DFT results

Q: What does r²SCAN (VASP) give for oxygen on Ni(111) at +2% strain?
A: The oxygen adsorption energy (θ = 1/4 ML) is -2.51 eV, the work function at 1/4 ML relative to the clean surface is 0.91 eV and the perpendicular O–substrate stretch at θ = 1/4 ML is 492 cm^-1.

Task: estimate the PET-MAD (a learned potential) result for O adsorbed on monolayer Ir on Re(0001).
Answer: oxygen adsorption energy (θ = 1/4 ML) -2.56 eV, adsorption energy of oxygen on increasing the coverage from 1/4 to 1/2 ML -2.06 eV, differential Ead of O (θ from 1/2 to 1 ML) -0.842 eV and perpendicular O–substrate stretch at θ = 1/4 ML 450 cm^-1

Q: What does PET-MAD (a learned potential) give for O on Ag(111) under -1% strain?
A: The oxygen adsorption energy (θ = 1/4 ML) is -1.38 eV, the adsorption energy of oxygen on increasing the coverage from 1/4 to 1/2 ML is -0.121 eV, the differential Ead of O (θ from 1/2 to 1 ML) is 1.16 eV and the perpendicular O–substrate stretch at θ = 1/4 ML is 383 cm^-1.

Q: What does BEEF-vdW (Quantum ESPRESSO) give for O on Ir(111) under -4.8% strain?
A: The oxygen adsorption energy (θ = 1/4 ML) is -1.36 eV, the adsorption energy of oxygen on increasing the coverage from 1/4 to 1/2 ML is -0.832 eV, the work function at 1/4 ML relative to the clean surface is 0.53 eV and the perpendicular O–substrate stretch at θ = 1/4 ML is 512 cm^-1.

Q: What does HSE06 (VASP) give for O adsorbed on monolayer Pt on Ir(111)?
A: The oxygen adsorption energy (θ = 1/4 ML) is -0.637 eV, the adsorption energy of oxygen on increasing the coverage from 1/4 to 1/2 ML is -0.044 eV, the differential Ead of O (θ from 1/2 to 1 ML) is 1.32 eV and the work function at 1/4 ML relative to the clean surface is 0.58 eV.

Q: What does r²SCAN (VASP, four layers) give for O on Lu(0001) under +3% strain?
A: The oxygen adsorption energy (θ = 1/4 ML) is -6.76 eV, the adsorption energy of oxygen on increasing the coverage from 1/4 to 1/2 ML is -6.58 eV, the differential Ead of O (θ from 1/2 to 1 ML) is -6.42 eV and the work function at 1/4 ML relative to the clean surface is 0.00 eV.

Task: estimate the the mean of r²SCAN and BEEF-vdW result for the O/Cu(1 ML)/Pt/Cu(111) system subjected to +9% strain.
Answer: oxygen adsorption energy (θ = 1/4 ML) -2.14 eV, adsorption energy of oxygen on increasing the coverage from 1/4 to 1/2 ML -1.07 eV, differential Ead of O (θ from 1/2 to 1 ML) 0.329 eV, work function at 1/4 ML relative to the clean surface 0.88 eV, perpendicular O–substrate stretch at θ = 1/4 ML 405 cm^-1 and ΔE for exchanging the top two layers in the presence of oxygen 0.52 eV per atom

Task: estimate the PET-MAD (a learned potential) result for oxygen on a monolayer of Tc on Ir on Mo(110) at -3% strain.
Answer: oxygen adsorption energy (θ = 1/4 ML) -4.68 eV, adsorption energy of oxygen on increasing the coverage from 1/4 to 1/2 ML -4.24 eV, differential Ead of O (θ from 1/2 to 1 ML) -3.45 eV and perpendicular O–substrate stretch at θ = 1/4 ML 508 cm^-1

Q: What does r²SCAN (our DFT code, free layers: 2, k points: 12, layers: 4) give for oxygen on Be(0001) at -2% strain?
A: The oxygen adsorption energy (θ = 1/4 ML) is -3.88 eV, the adsorption energy of oxygen on increasing the coverage from 1/4 to 1/2 ML is -3.54 eV, the differential Ead of O (θ from 1/2 to 1 ML) is -0.813 eV and the work function at 1/4 ML relative to the clean surface is 0.29 eV.

Task: estimate the the mean of r²SCAN and BEEF-vdW result for O on Al–Re–Al(111).
Answer: oxygen adsorption energy (θ = 1/4 ML) -4.35 eV, adsorption energy of oxygen on increasing the coverage from 1/4 to 1/2 ML -4.34 eV, differential Ead of O (θ from 1/2 to 1 ML) -5.28 eV, work function at 1/4 ML relative to the clean surface 0.55 eV, perpendicular O–substrate stretch at θ = 1/4 ML 456 cm^-1 and ΔE for exchanging the top two layers in the presence of oxygen 1.4 eV per atom

Task: estimate the r²SCAN (our DFT code, free layers: 2, k points: 12, layers: 4, spin orbit: False) result for O* on the Tc monolayer of Tc/Re/Ru(0001).
Answer: oxygen adsorption energy (θ = 1/4 ML) -3.91 eV, adsorption energy of oxygen on increasing the coverage from 1/4 to 1/2 ML -3.63 eV, differential Ead of O (θ from 1/2 to 1 ML) -3.13 eV, work function at 1/4 ML relative to the clean surface 0.31 eV and perpendicular O–substrate stretch at θ = 1/4 ML 542 cm^-1

Q: What does PET-MAD (a learned potential) give for oxygen on a monolayer of Ir on Ir on Ru(0001) at -3.7% strain?
A: The oxygen adsorption energy (θ = 1/4 ML) is -2.71 eV, the adsorption energy of oxygen on increasing the coverage from 1/4 to 1/2 ML is -2.20 eV, the differential Ead of O (θ from 1/2 to 1 ML) is -0.419 eV and the perpendicular O–substrate stretch at θ = 1/4 ML is 568 cm^-1.

Q: What does the mean of r²SCAN and BEEF-vdW give for the O/Os(1 ML)/Pt/Os(0001) system subjected to +4% strain?
A: The oxygen adsorption energy (θ = 1/4 ML) is -3.22 eV, the adsorption energy of oxygen on increasing the coverage from 1/4 to 1/2 ML is -2.70 eV, the differential Ead of O (θ from 1/2 to 1 ML) is -2.10 eV, the work function at 1/4 ML relative to the clean surface is -0.23 eV, the perpendicular O–substrate stretch at θ = 1/4 ML is 391 cm^-1 and the ΔE for exchanging the top two layers in the presence of oxygen is -0.16 eV per atom.

Q: What does the mean of r²SCAN and BEEF-vdW give for O on Sc(0001) under -4.5% strain?
A: The oxygen adsorption energy (θ = 1/4 ML) is -6.22 eV, the work function at 1/4 ML relative to the clean surface is 0.03 eV, the perpendicular O–substrate stretch at θ = 1/4 ML is 353 cm^-1 and the ΔE for exchanging the top two layers in the presence of oxygen is 0.00 eV per atom.

Task: estimate the PET-MAD (a learned potential) result for O adsorbed on monolayer Ir on Au(111).
Answer: oxygen adsorption energy (θ = 1/4 ML) -4.39 eV, adsorption energy of oxygen on increasing the coverage from 1/4 to 1/2 ML -3.12 eV, differential Ead of O (θ from 1/2 to 1 ML) -2.31 eV and perpendicular O–substrate stretch at θ = 1/4 ML 341 cm^-1

Task: estimate the PET-MAD (a learned potential) result for O/Ag(1 ML)/Rh/Ru(0001) (ε = +2%).
Answer: oxygen adsorption energy (θ = 1/4 ML) -1.13 eV, adsorption energy of oxygen on increasing the coverage from 1/4 to 1/2 ML 0.194 eV, differential Ead of O (θ from 1/2 to 1 ML) 1.36 eV and perpendicular O–substrate stretch at θ = 1/4 ML 421 cm^-1

Q: What does the mean of r²SCAN and BEEF-vdW give for the O/Fe(1 ML)/Cu/Fe(110) system subjected to +7% strain?
A: The oxygen adsorption energy (θ = 1/4 ML) is -3.81 eV, the adsorption energy of oxygen on increasing the coverage from 1/4 to 1/2 ML is -2.66 eV, the differential Ead of O (θ from 1/2 to 1 ML) is -1.56 eV, the perpendicular O–substrate stretch at θ = 1/4 ML is 422 cm^-1 and the ΔE for exchanging the top two layers in the presence of oxygen is 0.34 eV per atom.

Task: estimate the r²SCAN (VASP, four layers) result for the O/Pt(1 ML)/Ag/Pt(111) system subjected to +6% strain.
Answer: oxygen adsorption energy (θ = 1/4 ML) -2.02 eV, work function at 1/4 ML relative to the clean surface -0.20 eV and perpendicular O–substrate stretch at θ = 1/4 ML 356 cm^-1

Task: estimate the r²SCAN (VASP, four layers) result for O on Mo(110) under +1% strain.
Answer: oxygen adsorption energy (θ = 1/4 ML) -4.46 eV, adsorption energy of oxygen on increasing the coverage from 1/4 to 1/2 ML -4.18 eV and work function at 1/4 ML relative to the clean surface -0.03 eV

Q: What does r²SCAN (VASP) give for the O/Fe(1 ML)/Zn/Fe(110) system subjected to -3.5% strain?
A: The oxygen adsorption energy (θ = 1/4 ML) is -3.60 eV, the adsorption energy of oxygen on increasing the coverage from 1/4 to 1/2 ML is -1.99 eV, the differential Ead of O (θ from 1/2 to 1 ML) is -1.34 eV and the perpendicular O–substrate stretch at θ = 1/4 ML is 467 cm^-1.

Q: What does r²SCAN (VASP, free layers: 2, k points: 12, layers: 4) give for O/Os(1 ML)/Ag/Au(111) (ε = +1.5%)?
A: The oxygen adsorption energy (θ = 1/4 ML) is -4.54 eV, the adsorption energy of oxygen on increasing the coverage from 1/4 to 1/2 ML is -3.66 eV, the differential Ead of O (θ from 1/2 to 1 ML) is -2.09 eV and the perpendicular O–substrate stretch at θ = 1/4 ML is 338 cm^-1.

Task: estimate the r²SCAN (VASP, four layers) result for O adsorbed on monolayer Ni on Cu(111).
Answer: oxygen adsorption energy (θ = 1/4 ML) -2.82 eV and work function at 1/4 ML relative to the clean surface 0.80 eV

Task: estimate the PET-MAD (a learned potential) result for O on Rh(111) under -2% strain.
Answer: oxygen adsorption energy (θ = 1/4 ML) -2.78 eV, adsorption energy of oxygen on increasing the coverage from 1/4 to 1/2 ML -2.28 eV, differential Ead of O (θ from 1/2 to 1 ML) -0.976 eV and perpendicular O–substrate stretch at θ = 1/4 ML 532 cm^-1

Q: What does PET-MAD (a learned potential) give for O adsorbed on monolayer W on Os(0001)?
A: The oxygen adsorption energy (θ = 1/4 ML) is -5.35 eV, the adsorption energy of oxygen on increasing the coverage from 1/4 to 1/2 ML is -5.33 eV, the differential Ead of O (θ from 1/2 to 1 ML) is -4.90 eV and the perpendicular O–substrate stretch at θ = 1/4 ML is 550 cm^-1.

Q: What does PET-MAD (a learned potential) give for O on Pt(111) under -2% strain?
A: The oxygen adsorption energy (θ = 1/4 ML) is -1.95 eV, the adsorption energy of oxygen on increasing the coverage from 1/4 to 1/2 ML is -1.13 eV, the differential Ead of O (θ from 1/2 to 1 ML) is 0.182 eV and the perpendicular O–substrate stretch at θ = 1/4 ML is 475 cm^-1.

Task: estimate the BEEF-vdW (VASP) result for an oxygen adlayer on Cu(111).
Answer: oxygen adsorption energy (θ = 1/4 ML) -1.40 eV, adsorption energy of oxygen on increasing the coverage from 1/4 to 1/2 ML -0.0895 eV and work function at 1/4 ML relative to the clean surface 1.07 eV

Task: estimate the the mean of r²SCAN and BEEF-vdW result for O/Rh(1 ML)/Ru/Ag(111) (ε = +1.6%).
Answer: oxygen adsorption energy (θ = 1/4 ML) -2.11 eV, adsorption energy of oxygen on increasing the coverage from 1/4 to 1/2 ML -1.94 eV, differential Ead of O (θ from 1/2 to 1 ML) -0.901 eV, work function at 1/4 ML relative to the clean surface 0.86 eV, perpendicular O–substrate stretch at θ = 1/4 ML 414 cm^-1 and ΔE for exchanging the top two layers in the presence of oxygen 0.22 eV per atom

Q: What does BEEF-vdW (Quantum ESPRESSO) give for the O/Ru(1 ML)/Rh/Ru(0001) system subjected to +1% strain?
A: The oxygen adsorption energy (θ = 1/4 ML) is -2.96 eV and the perpendicular O–substrate stretch at θ = 1/4 ML is 469 cm^-1.

Task: estimate the the mean of r²SCAN and BEEF-vdW result for O on Re(0001) under -2% strain.
Answer: oxygen adsorption energy (θ = 1/4 ML) -3.41 eV, adsorption energy of oxygen on increasing the coverage from 1/4 to 1/2 ML -3.29 eV, perpendicular O–substrate stretch at θ = 1/4 ML 559 cm^-1 and ΔE for exchanging the top two layers in the presence of oxygen 0.00 eV per atom

Q: What does r²SCAN (our DFT code) give for adsorbed oxygen on a single-layer Co skin on Ni(111) (slab strained by +2%)?
A: The oxygen adsorption energy (θ = 1/4 ML) is -2.85 eV, the adsorption energy of oxygen on increasing the coverage from 1/4 to 1/2 ML is -1.93 eV, the differential Ead of O (θ from 1/2 to 1 ML) is -1.36 eV and the perpendicular O–substrate stretch at θ = 1/4 ML is 487 cm^-1.

Task: estimate the PET-MAD (a learned potential) result for O* on the Ru monolayer of Ru/Ag/Au(111).
Answer: oxygen adsorption energy (θ = 1/4 ML) -5.05 eV, adsorption energy of oxygen on increasing the coverage from 1/4 to 1/2 ML -4.00 eV, differential Ead of O (θ from 1/2 to 1 ML) -3.36 eV and perpendicular O–substrate stretch at θ = 1/4 ML 334 cm^-1

Q: What does the mean of r²SCAN and BEEF-vdW give for O adsorbed on monolayer Hf on Sc(0001)?
A: The oxygen adsorption energy (θ = 1/4 ML) is -6.61 eV, the work function at 1/4 ML relative to the clean surface is -0.19 eV, the perpendicular O–substrate stretch at θ = 1/4 ML is 401 cm^-1 and the ΔE for exchanging the top two layers in the presence of oxygen is -0.48 eV per atom.